First-principles data

According to PBE, Ni₂CuFe (space group P2/m, no. 10) has a mean bond length at the Cu site for 12-fold coordination of 2.527 Å.